Calculated properties

CH3I (Pnma, #62) by r2SCAN+rVV10 → valence-band separation Ev1 − Ev2 0.00 eV
KLiInCl3 (P21/m) by r2SCAN+rVV10 → valence-band separation Ev1 − Ev2 0.19 eV
C8H14 (P2_1/c, #14) by r2SCAN+rVV10 → valence-band separation Ev1 − Ev2 0.00 eV
Rb3Al2As3 (P2_1/m, #11) by r2SCAN+rVV10 → valence-band separation Ev1 − Ev2 0.17 eV
C4H16N2O10 (P-1, #2) by r2SCAN+rVV10 → valence-band separation Ev1 − Ev2 0.01 eV
AuGaO2 (P6_3/mmc, #194) by r²SCAN → valence-band separation Ev1 − Ev2 0.03 eV
K2CoH5 (P4/mmm) by r²SCAN → valence-band separation Ev1 − Ev2 0.00 eV
Cd2UO5 (C2/c) by r²SCAN → valence-band separation Ev1 − Ev2 0.07 eV
SrB2TeO6 (R-3, #148) by r²SCAN → valence-band separation Ev1 − Ev2 1.59 eV
Ca3Mg2Cu2As4 (P-3m1) by r²SCAN → valence-band separation Ev1 − Ev2 0.00 eV
Rb3ICl2 (P-3m1, #164) by r2SCAN+rVV10 → valence-band separation Ev1 − Ev2 0.00 eV
KSrCuH4 (P2_1/m, #11) by r²SCAN → valence-band separation Ev1 − Ev2 0.01 eV